aminated monoclinic HfO<sub>2</sub>(001) slab with 3.8 NH<sub>2</sub> and 3.8 OH per nm², both in bridge sites, surface Hf atom (bonded to 6 O and N, and to F of the adsorbate; 1.6 Å below the adsorbate-free surface's top heavy atom) beside intact adsorbed MoF6, surface coverage 0.95 nm⁻² by r²SCAN ΔSCF on r²SCAN+rVV10 geometries (remark: its lab check passed, but had no case like this; the surface is metastable, as it has a lower form; at best metastable, as a reacted form is lower; less sure for a transition metal in a compound) => Hf 4f7/2 CLS relative to the substrate component 0.41 eV, ΔBE_initial(Hf 4f7/2) vs. substrate peak 0.35 eV, Hf 4f7/2 XPS shift due to final-state effects, measured from the substrate's own peak 0.06 eV